{"formula": "PtNbTa₂S₈", "sg": "Pmm2", "xc": "r2SCAN+rVV10", "ΔEf [eV atom⁻¹]": -0.99}
{"formula": "Pd₅Mn", "sg": "Cmmm", "xc": "optB86b-vdW+SOC", "magnetic moment [μ_B/atom]": 0.83}
{"formula": "ordered Al₀.₂₅In₀.₂₅Ga₀.₅OF", "sg": "Amm2", "xc": "DFT (LDA)", "volume [A^3/atom]": 11.7}
{"formula": "TiNbGa6", "sg": "P4/mmm", "xc": "vdW-DF3-opt1", "volume [A^3/atom]": 15.4}
{"formula": "CdCu6In", "sg": "P-6m2", "xc": "PET-OMAD-S (machine-learned potential)", "minimum optical phonon frequency ω_min at the Γ point (imaginary modes negative) [cm-1]": 71.66}
{"formula": "GaRuV", "sg": "I4mm", "xc": "r2SCAN+rVV10", "ΔEf [eV atom⁻¹]": -0.40}
{"formula": "NbCrSr₂O₆", "sg": "C2/m", "case": "at 4 GPa", "xc": "WC", "remark": "not the ground state", "largest local magnetic moment (spin contribution) [μB]": 2.525}
{"formula": "lithium aluminum disulfide (LiAlS₂)", "sg": "P4̄m2", "xc": "PET-OMAD-S (machine-learned potential)", "B0 [GPa]": 50}
{"formula": "MnTa", "sg": "Pm3̄m", "xc": "PBEsol+DMFT", "highest long-lived on-site d-electron moment in the paramagnetic (PM) phase [μB]": 0.059, "maximum equal-time d-shell moment [μB]": 1.751, "quasiparticle mass enhancement": 1.167}
{"formula": "Si₇C", "sg": "Amm2", "xc": "DFT (r2SCAN)", "minimum optical phonon frequency ω_min at the Γ point (imaginary modes negative) [cm-1]": 105.1}
{"formula": "half-Heusler IrZrSb", "case": "under biaxial strain of -2.4% in the (001) plane", "xc": "DFT (r2SCAN)", "calculated density [g cm⁻³]": 10.89, "average nearest-neighbor distance [Å]": 2.719, "shortest Sb–X distance (X in the first shell) [Å]": 2.719, "largest Sb–ligand distance in the first coordination shell [Å]": 2.719, "strain perpendicular to the (001) plane [%]": 2.241}
{"formula": "L12 SnNi₃", "sg": "Pm3̄m", "case": "under uniaxial strain of +0.8% in the [001] direction", "xc": "DFT (PBEsol)", "minimum optical phonon frequency ω_min at the Γ point (imaginary modes negative) [cm-1]": 143.5}